DFT results

[r2SCAN+rVV10 with HSE06 band edges] alpha-GeSe (Pnma), Ba on Ge's site, in the growth that favours it most, with chemical potentials relative to the elements of -4.77 eV for Ba and 0 eV for Ge (remark: not checked against measurements): charge-state 0 formation energy (E_F at the VB maximum) = 0.93 eV, midgap formation energy = 0.93 eV
[r2SCAN+rVV10 with HSE06 band edges] MgZnSe2 (P-4m2), W on Mg's site, an ordered alloy, in the growth that favours it most, with chemical potentials relative to the elements of 0 eV for W and -2.03 eV for Mg (remark: not checked against measurements): charge-state +2 formation energy (E_F at the VB maximum) = 0.32 eV, charge-state +1 formation energy (E_F at the VB maximum) = 1.86 eV, charge-state -1 formation energy (E_F at the VB maximum) = 6.94 eV, charge-state -2 formation energy (E_F at the VB maximum) = 10.17 eV, midgap formation energy = 3.26 eV
[r2SCAN+rVV10 with HSE06 band edges] stibnite antimony trisulfide (Pnma), F_i defect, best-case growth conditions for incorporation, μ_F = -3.09 eV with the elemental standard state as zero (remark: a lower state may be missing; the guest may have taken a host atom's site; not checked against measurements): charge-state +3 formation energy (E_F at the VB maximum) = -0.71 eV
[r2SCAN with HSE06 band edges] Al7BN8 (Cm), Be_Al defect, ordered alloy, 4-fold N-coordinated 4b site, mean host bond length 1.90 Å, optimal growth conditions for incorporation on this site, μ(Be) = -1.33 eV and μ(Al) = -2.23 eV with respect to the elements (remark: the host itself is unstable; the chemical potentials are unsure; not checked against measurements): charge-state +3 formation energy (E_F at the VB maximum) = -0.98 eV, charge-state +2 formation energy (E_F at the VB maximum) = -1.05 eV, charge-state +1 formation energy (E_F at the VB maximum) = -0.23 eV, charge-state 0 formation energy (E_F at the VB maximum) = 1.87 eV, charge-state -1 formation energy (E_F at the VB maximum) = 3.35 eV, midgap formation energy = 0.80 eV
[r2SCAN with HSE06 band edges] alpha-AlF3 (R-3c), Bi on Al's site, in the growth that favours it most, with chemical potentials relative to the elements of 0 eV for Bi and -5.04 eV for Al (remark: an unsure finite-size correction; not checked against measurements): charge-state +2 formation energy (E_F at the VB maximum) = -1.73 eV, charge-state -2 formation energy (E_F at the VB maximum) = 20.84 eV, charge-state -3 formation energy (E_F at the VB maximum) = 31.89 eV, charge-state -4 formation energy (E_F at the VB maximum) = 42.69 eV
[r2SCAN+rVV10 with HSE06 band edges] rhombohedral Bi2Se3 (R-3m), interstitial Mo, in the growth that favours it most, with chemical potentials relative to the elements of -0.8 eV for Mo (remark: a lower state may be missing; not checked against measurements): charge-state +4 formation energy (E_F at the VB maximum) = 0.35 eV, charge-state +3 formation energy (E_F at the VB maximum) = 0.15 eV, midgap formation energy = 1.37 eV
[HSE] ZnTe (F-43m), interstitial Mn, with the pure elements as reservoirs (remark: a lower state may be missing; a hybrid suits this metal reservoir poorly; not checked against measurements): charge-state +2 formation energy (E_F at the VB maximum) = -1.01 eV
[r2SCAN with HSE06 band edges + a polaron self-interaction correction] ordered Ga0.75Al0.25P (P-43m), Cu_Al defect, ordered alloy, at the chemical-potential limit that minimizes the defect formation energy, μ_Cu = -0.08 eV and μ_Al = -1.28 eV referenced to the elements (remark: not checked against measurements): charge-state -1 formation energy (E_F at the VB maximum) = 2.13 eV
[r2SCAN with HSE06 band edges] zinc-blende ZnS (F-43m), La_Zn defect, under the most favourable growth conditions for the dopant, Δμ_La = -3.33 eV and Δμ_Zn = -0.01 eV relative to the elemental phases (remark: not converged with the cell's size; not checked against measurements): charge-state +1 formation energy (E_F at the VB maximum) = 0.12 eV, charge-state -1 formation energy (E_F at the VB maximum) = 7.04 eV, midgap formation energy = 1.81 eV
[HSE] magnesium aluminate spinel, Ta_Mg defect, using elemental reference phases for the atomic chemical potentials (remark: a hybrid suits this metal reservoir poorly; not checked against measurements): charge-state -1 formation energy (E_F at the VB maximum) = 13.80 eV, charge-state -2 formation energy (E_F at the VB maximum) = 20.93 eV
[r2SCAN+rVV10 with HSE06 band edges] CdTe (cadmium telluride), Ga_Cd defect, under the most favourable growth conditions for the dopant, Δμ_Ga = 0 eV and Δμ_Cd = -0.2 eV relative to the elemental phases (remark: not checked against measurements): charge-state +1 formation energy (E_F at the VB maximum) = -0.61 eV, charge-state -1 formation energy (E_F at the VB maximum) = 2.61 eV, midgap formation energy = 0.17 eV
[r2SCAN with HSE06 band edges] ordered Hf0.5Zr0.5O2 (Cmmm), Pd_i defect, best-case growth conditions for incorporation, μ_Pd = 0 eV with the elemental standard state as zero (remark: a lower state may be missing; an unsure finite-size correction; not checked against measurements): charge-state +4 formation energy (E_F at the VB maximum) = -4.75 eV
[r2SCAN+rVV10 with HSE06 band edges] BiSbTe3 (P2/m), Ni_i defect, atomically ordered alloy, growth limit most favourable to defect formation, nickel chemical potential of -0.5 eV measured from the element (remark: an unsure finite-size correction; a lower state may be missing; the defect may not keep this charge in a larger cell; not checked against measurements): charge-state +4 formation energy (E_F at the VB maximum) = 1.69 eV, charge-state +3 formation energy (E_F at the VB maximum) = 1.40 eV
[r2SCAN+rVV10 with HSE06 band edges] ordered Mg0.75Cd0.25Te (P-43m), N_i defect, atomically ordered alloy, growth limit most favourable to defect formation, nitrogen chemical potential of -1.03 eV measured from the element (remark: a lower state may be missing; an unsure finite-size correction; not checked against measurements): charge-state -3 formation energy (E_F at the VB maximum) = 10.42 eV
[r2SCAN+rVV10 with HSE06 band edges + a hydrogenic model with r2SCAN's band mass] clausthalite (lead selenide), B_Pb defect, under the most favourable growth conditions for the dopant, Δμ_B = -0.15 eV and Δμ_Pb = -1.01 eV relative to the elemental phases (remark: not checked against measurements): charge-state 0 formation energy (E_F at the VB maximum) = 1.94 eV
[r2SCAN with HSE06 band edges] ZrSiO4 (zirconium silicate) (I41/amd), B_O defect, under the most favourable growth conditions for the dopant, Δμ_B = -0.16 eV and Δμ_O = -4.3 eV relative to the elemental phases (remark: not checked against measurements): charge-state +3 formation energy (E_F at the VB maximum) = -6.45 eV, charge-state +2 formation energy (E_F at the VB maximum) = -2.91 eV, charge-state +1 formation energy (E_F at the VB maximum) = 0.89 eV, charge-state 0 formation energy (E_F at the VB maximum) = 5.42 eV, charge-state -1 formation energy (E_F at the VB maximum) = 9.96 eV, charge-state -2 formation energy (E_F at the VB maximum) = 15.24 eV
[r2SCAN with HSE06 band edges] rutile GeO2 (P42/mnm), Rh on Ge's site, in the growth that favours it most, with chemical potentials relative to the elements of -0.32 eV for Rh and -2.89 eV for Ge (remark: not checked against measurements): charge-state +1 formation energy (E_F at the VB maximum) = -0.66 eV, charge-state 0 formation energy (E_F at the VB maximum) = 0.51 eV, charge-state -1 formation energy (E_F at the VB maximum) = 2.86 eV, midgap formation energy = 0.51 eV
[r2SCAN with HSE06 band edges] ordered Sc0.125Al0.875N (Cm), Li_Sc defect, ordered alloy, at the chemical-potential limit that minimizes the defect formation energy, μ_Li = -0.56 eV and μ_Sc = -3.33 eV referenced to the elements (remark: the host itself is unstable; the chemical potentials are unsure; the defect may not keep this charge in a larger cell; an unsure finite-size correction; not checked against measurements): charge-state +4 formation energy (E_F at the VB maximum) = 2.30 eV
[r2SCAN with HSE06 band edges] ordered Mg0.125Zn0.875Se (F-43m), S_Se defect, site 16e of an ordered alloy, neighbours 3×Zn and 1×Mg, ⟨d⟩ = 2.47 Å, most favourable growth regime, elemental-referenced chemical potentials of -2.11 eV (S) and -1.7 eV (Se) (remark: not checked against measurements): charge-state 0 formation energy (E_F at the VB maximum) = 0.14 eV, midgap formation energy = 0.14 eV